DFT results

We ran PBEsol on orthorhombic Ge1 Si1 Ta1 Ti1(100) (No. 59) (5.4 Å film) and found that its average DOS within approximately ±0.2 eV of the Fermi level is 0.829 states/eV per atom.